Calculated properties

ωB97M-V//ωB97X-D3(BJ) gives the breakup of the free negative ion AsHCl2⁻ into AsCl2 and H⁻ fragments (remark: not checked against measurements) an energy of dissociation at 0 K of 3.69 eV. optB88-vdW//rev-vdW-DF2 predicts that the fragmentation of surface-bound Mo(HCl)(NH2)Cl2 into surface-bound Mo(NH2)Cl2 and HCl on the (001) face of beta-Mo2N terminated by molybdenum and nitrogen (remark: this method puts whole depositions too far uphill) has an energy of reaction with all species adsorbed separately of 0.07 eV. DFT (r2SCAN) predicts that the F–Ge complex (F_i–Ge_Zr) in monoclinic zirconia [P21/c] (charge state -1, at the O site coordinated by 3 Zr at 2.05–2.16 Å) (remark: such values missed their lab check, which had only other elements) has a Zr 3d binding energy shift relative to defect-free bulk in the initial-state approximation (single atom 2.0 Å from the defect centre) of 0.02 eV, a Zr 3d binding energy shift relative to defect-free bulk in the initial-state approximation (single atom 2.1 Å from the defect centre) of -0.11 eV, a Zr 3d binding energy shift relative to defect-free bulk in the initial-state approximation (single atom 3.5 Å from the defect centre) of 0.24 eV and a Zr 3d binding energy shift relative to defect-free bulk in the initial-state approximation (single atom 3.9 Å from the defect centre) of -0.14 eV. DFT (r2SCAN) predicts that Sn on Si's site next to a vacancy of Si in diamond cubic Si [Fd-3m] (in its lowest form at each charge) (remark: the spin is unsure) has an E(0/+) - E_VBM of 0.06 eV, a rate of change with pressure of E_T − E_V for the (+1/0) level of -5 meV/GPa and a pressure coefficient of the (+1/0) transition level relative to the conduction band, as depth below the CBM of -13 meV/GPa. ωB97X-D3(BJ) predicts that gaseous AlCl2Br⁺ (doublet, cation of: bromodichloroaluminium) has a harm. freq. (mode 1/6, ascending) of 92 cm⁻¹, a harm. freq. (mode 2/6, ascending) of 141 cm⁻¹, a harm. freq. (mode 3/6, ascending) of 147 cm⁻¹, a harm. freq. (mode 4/6, ascending) of 297 cm⁻¹, a harm. freq. (mode 5/6, ascending) of 435 cm⁻¹ and a harm. freq. (mode 6/6, ascending) of 736 cm⁻¹. ωB97M-V with measured sublimation enthalpies gives the reaction Ir(C2H4)2(acac)(g) + 5/2 H2(g) → Ir(s) + 2 C2H4(g) + 2 CO(g) + 3 CH4(g) (acac: acetylacetonate) (remark: this method missed its lab check) a ΔH_rxn(298 K) of -1.12 eV. ωB97M-V//ωB97X-D3(BJ) predicts that the gas-phase electron-impact dissociative ionization Ir(O2CH) + e⁻ → Ir⁺ + O2CH + 2e⁻ (remark: not checked against measurements; a ground state's spin is unsure) has a reaction threshold energy from thermochemistry at 0 K of 12.18 eV. DFT (PBEsol) predicts that perovskite-type SrTiO3 in which barium replaces 6 of the strontium atoms in 8 formula units (one quasi-random cell, stress-free, space group Cm, pseudocubic axes a ≤ b ≤ c, single domain at 0 K and fixed strain) (remark: the same calculation in r2SCAN+rVV10 missed its lab check; seems to include a switch that may be irreversible; the cell is polar, so this may be a frozen ferroelectric's response; omits the quantum motion that keeps real SrTiO3 non-polar) has an ε_r along a between E = −1 and +1 MV/cm of 275, a change in a-axis polarization from 0 to 1 MV/cm for the field polarity with the smaller response of 5.70 μC cm⁻², an a-axis stored energy density U at 1 MV/cm for the stiffer polarity of 2.62 J/cm³, an a-axis polarisation induced by a field of 1 MV/cm in the more polarisable sense of 42.80 μC cm⁻² and an energy storage density at 1 MV/cm along the a axis, in the softer sense of 3.64 J/cm³. transition-state theory on HSE06-D3(BJ)//r2SCAN+rVV10 gives the reaction N-H* + Si2Cl6 → N-SiCl3* + SiHCl3 (first ligand exchange; SiCl3 = trichlorosilyl) on β-Si3N4(0001) substrate with reactive-site densities of 6.0 NH2/nm² and 6.0 NH/nm² (cell cross-section 1.50 nm² parallel to the surface) (remark: r2SCAN+rVV10 missed its lab check on barriers; a higher saddle may lie on the way; other bonds change too) a log10 k (s⁻¹) for barrier crossing from the adsorbed state, 100 °C of -2.0, a log10 k (s⁻¹) for barrier crossing from the adsorbed state, 200 °C of 1.3, a log10 k (s⁻¹) for barrier crossing from the adsorbed state, 300 °C of 3.5 and a log10 k (s⁻¹) for barrier crossing from the adsorbed state, 400 °C of 5.0. PBE0-D3(BJ)//ωB97X-D3(BJ) predicts that the gas-phase dissociative electron attachment e⁻ + CuCp(OH) → Cu(OH)⁻ + Cp (remark: not checked against measurements; the double hybrid and the other functionals disagree) has a reaction threshold energy from thermochemistry at 0 K of 1.18 eV. rev-vdW-DF2//r2SCAN+rVV10 predicts that the reaction SiMe2(NMe2)2 → SiMe2(NMe2)* + NMe2* (SiMe2(NMe2)2 = bis(dimethylamino)dimethylsilane) on model native oxide of Mo: a-MoO3, 4.1 OH nm⁻² (cell footprint 1.46 nm²) (remark: r2SCAN+rVV10 missed its lab check on barriers; a structure isn't fully relaxed; an electron probably moves on adsorption; one patch of a glass that a learned potential made; the adsorbed molecule is an ion) has an activation energy from the adsorbed state of 0.97 eV. ωB97M-V//ωB97X-D3(BJ) predicts that the dissociation of an isolated SeI2 molecule into SeI and I⁻ upon capture of a free electron (remark: not checked against measurements) has a reaction threshold energy from thermochemistry at 0 K of -1.53 eV. DFT (r2SCAN) gives the CsCl-type IrAl(110) / 7 atomic planes of Ta-terminated rock-salt TaN(111) / CsCl-type IrAl(110) junction (listed from the bottom up, matched at 8:12:8 surface cells, strained by up to 3.2%, each crystal's close-packed rows turned from the last one's by 7° then 7°) (remark: an idealized interface; a layer is distorted or partly rebuilt) an interface distance d_int between TaN and the bottom IrAl of 2.36 Å, a minimum Al-N distance at the interface between the lower IrAl and the TaN of 3.61 Å, a minimum Al-Ta distance at the interface between the lower IrAl and the TaN of 2.59 Å, a minimum Ir-N distance at the interface between the lower IrAl and the TaN of 3.67 Å and a minimum Ir-Ta distance at the interface between the lower IrAl and the TaN of 2.64 Å. transition-state theory on optB88-vdW//r2SCAN+rVV10 predicts that the reaction O-H* + RuO4 → O-RuO3(OH)* on hydroxylated α-cristobalite SiO2(101) (4.9 single silanols/nm²) (1.63 nm² periodic slab, gas held at 10 Pa) (remark: r2SCAN+rVV10 missed its lab check on sticking probabilities; the product can fall back, so it assumes a further step that takes 1 s) has a log10 of the net rate per site in s⁻¹ at 150 °C, ignoring competing reactions of -19.0, a log10 of the net rate per site in s⁻¹ at 250 °C, ignoring competing reactions of -17.7, a log10 of the net rate per site in s⁻¹ at 350 °C, ignoring competing reactions of -16.8 and a log10 of the net rate per site in s⁻¹ at 450 °C, ignoring competing reactions of -16.2. r2SCAN on r2SCAN+rVV10 geometries gives the Nb-on-Ti substitution at the (101) wall between head-to-tail 90° domains in tetragonal PbTiO3 (q = +1, defect site (0.5, 0.5, 0.5) in the nonpolar parent cell, 89 Å² of wall per defect) (remark: not checked against measurements; the periodic cell distorts the wall's potential step; uncorrected for its images' field, which can attract the wall) a trapping energy of the defect at the domain wall, positive if attractive of 0.072 eV and an absolute domain-to-domain energy difference of the defect of 0.003 eV. DFT (r2SCAN) predicts that an O atom (neighbours In at 2.08 Å (which has 5 O), In at 2.19 Å (5 O), In at 2.21 Å (5 O), In at 2.27 Å (5 O)) in amorphous In-Ga-Zn-O (In:Ga:Zn = 10:1:1) (melt-quench model no. 1, without defects) (remark: not checked against measurements; a learned potential made the glass) has an O 1s XPS binding energy shift (initial-state approximation) referenced to the mean of all O sites in the defect-free film of 0.21 eV.